MACE-MPA-0 (machine-learned potential) run on tetragonal BaCaAu2 [P4/mmm], (110)-oriented surface, d_slab = 5.3 Å finished: surface energy = 0.4 J/m²
DFT (LDA) run on monoclinic TiAsS4 [P2/m] finished: density of states within about 0.2 eV of the Fermi level = 0.448 states/eV per atom
DFT (r2SCAN) run on monoclinic ScIn2AlN4 [P2/m], arsenic on the nitrogen site (next to 2 Al, 3 In and 1 Sc), site fraction 1/16 finished: substitution energy = 3.1 eV
DFT (LDA) run on AgCu7, slab cut parallel to the (100) plane, around 7 angstroms thick, outermost silver swapped out for rhodium finished: density of states within about 0.2 eV of the Fermi level = 0.377 states/eV per atom
DFT-PBEsol run on tetragonal Ce2PtRh5B2 [I4/mmm] finished: largest spin moment on one atom = 0.464 μB, energy of mixing from CeRh3B and CePt3B in the Pm-3m structure = -4.509 meV/atom, spin polarisation near the Fermi level = 37.05 %
DFT (LDA) run on monoclinic Cd2Hg2SSe3 [Pm], chlorine on the selenium site (site 1 of 3), site fraction 1/12 (remark: doubtful: it includes the strain energy of another functional's geometry) finished: substitution energy = 0.0 eV
MVS run on tetragonal AgAlTe2 [I-42d], zirconium on the aluminum site, site fraction 1/10 finished: net spin moment of the cell = 1.007 μB, largest spin moment on one atom = 0.651 μB
DFT-PBEsol run on rhombohedral Sr3Ag2 [R-3], neutral antisite silver on the strontium sublattice (4-fold site), in the silver-rich limit, using a cell of 30 atoms finished: formation energy = 0.7 eV